{"formula": "PbB2O4", "sg": "Pbcn", "case": "compare: mixture", "xc": "DFT (PBEsol)", "band gap in PBEsol [eV]": 3.22}
{"formula": "Hf15PtGe16", "sg": "Cm", "xc": "r2SCAN meta-GGA", "volume [Å³/atom]": 18.3}
{"formula": "Bi2MgSe4", "sg": "P4122", "xc": "r2SCAN meta-GGA", "net magnetic moment [μB/atom]": 0.00}
{"formula": "HfRu(CN)6", "sg": "Fm-3m", "xc": "r2SCAN meta-GGA", "formation energy [eV/atom]": -0.18}
{"formula": "(0001) TlAgMgCdSe4 surface", "sg": "P3m1", "xc": "r2SCAN meta-GGA", "surface energy [J/m2]": 0.07}
{"formula": "Ba3Hf2O7", "sg": "I4/mmm", "xc": "r2SCAN meta-GGA", "bulk modulus [GPa]": 135}
{"formula": "CaLa2Sb2", "sg": "P4/mbm", "xc": "r2SCAN+rVV10", "density [g/cm³]": 5.79, "energy above competing phases [meV/atom]": -8, "cohesive energy [eV/atom]": 4.52, "states at Fermi level [per eV per atom]": 0.30}
{"formula": "Co3Si7", "sg": "Im-3m", "xc": "r2SCAN meta-GGA", "volume [Å³/atom]": 12.4}
{"formula": "Ta2Te2O11", "sg": "P21/c", "case": "neutral O vacancy defect (Vac(O))", "xc": "r2SCAN meta-GGA", "change of the net moment by a vacancy [μB]": 0.00}
{"formula": "Ta4InB4", "sg": "Immm", "xc": "r2SCAN meta-GGA", "density [g/cm³]": 12.67, "cohesive energy [eV/atom]": 7.27, "states at Fermi level [per eV per atom]": 0.256}
{"formula": "HgCd2Te3", "sg": "Cmc21", "xc": "r2SCAN+rVV10", "volume [Å³/atom]": 34.7}
{"formula": "Pt3AgSn6", "sg": "I4/mmm", "xc": "r2SCAN meta-GGA", "net magnetic moment [μB/atom]": 0.00}
{"formula": "UHf3C4", "sg": "Cmmm", "case": "(201) surface", "xc": "r2SCAN meta-GGA", "adsorption energy of whole NH3 in r2SCAN [eV]": -0.87}
{"formula": "CuVO4", "sg": "Pbcn", "xc": "r2SCAN+U", "bulk modulus [GPa]": 79}
{"formula": "MgSeO3·2H2O", "sg": "P21/c", "xc": "r2SCAN meta-GGA", "elongation of the equilibrium shape": 1.43, "flatness of the equilibrium shape": 1.25, "share of the equilibrium shape on its main form of face [%]": 60, "mean surface energy of the equilibrium shape [J/m²]": 0.35, "formation energy of a 5 nm particle [eV per atom]": -1.367, "sphericity of the equilibrium shape": 0.83}
{"formula": "Ti2TaN3", "sg": "C2/m", "xc": "r2SCAN meta-GGA", "net magnetic moment [μB/atom]": 0.00}
{"formula": "Rb2LiFeF6", "sg": "Fm-3m", "xc": "r2SCAN+U", "shear modulus [GPa]": 23, "Young's modulus [GPa]": 59}
{"formula": "LiNi2Ga3", "sg": "P4/mmm", "case": "(111) surface, no spin", "xc": "r2SCAN meta-GGA", "work function [eV]": 4.13}
{"formula": "(301) KNaAgSbS4 surface", "sg": "I-4", "xc": "r2SCAN+rVV10", "surface energy [J/m2]": 0.40}
{"formula": "CsSc3Zr2N6", "sg": "P63/mmc", "xc": "r2SCAN meta-GGA", "formation energy [eV/atom]": -1.78}
{"formula": "(221) LiMgCuAl surface", "sg": "F-43m", "xc": "r2SCAN meta-GGA", "surface energy [J/m2]": 1.09}
{"formula": "Mg2Sn3Se6S2", "sg": "P213", "xc": "r2SCAN+rVV10", "density [g/cm³]": 4.81, "energy above competing phases [meV/atom]": 80, "cohesive energy [eV/atom]": 3.55}
{"formula": "Zr2N2Po", "sg": "P21/m", "case": "spin polarization neglected", "xc": "r2SCAN meta-GGA", "volume [Å³/atom]": 19.1}
{"formula": "ScInAl2O6", "sg": "P2/m", "xc": "r2SCAN meta-GGA", "net magnetic moment [μB/atom]": 0.00}
{"formula": "Fe2TiSi", "sg": "Fm-3m", "case": "(110) surface, no spin", "xc": "r2SCAN meta-GGA", "work function [eV]": 4.42}
{"formula": "(111) BaMgSb surface", "sg": "P4/nmm", "xc": "r2SCAN meta-GGA", "surface energy [J/m2]": 0.33}
{"formula": "(11-20) HgCd3Ta4O14 surface", "sg": "R-3m", "xc": "r2SCAN meta-GGA", "ionization energy [eV]": 6.48}
{"formula": "Ir4B3H", "sg": "I4/mcm", "case": "(100) surface", "xc": "DFT (PBEsol)", "remark": "perhaps lowered by a distortion", "surface energy [J/m2]": 0.37}
{"formula": "(111) Tb2Ni2O7 surface", "sg": "Fd-3m", "case": "spin polarization neglected", "xc": "r2SCAN meta-GGA", "remark": "may be polar", "surface energy [J/m2]": 1.38}
{"formula": "BaNi2P4", "sg": "Cccm", "xc": "r2SCAN meta-GGA", "volume [Å³/atom]": 17.5}
{"formula": "LuScMg4Rh4", "sg": "P4/mmm", "xc": "r2SCAN meta-GGA", "shear modulus [GPa]": 51, "Young's modulus [GPa]": 128}
{"formula": "Ta3VP4", "sg": "Pmm2", "xc": "DFT (PBEsol)", "volume [Å³/atom]": 14.8}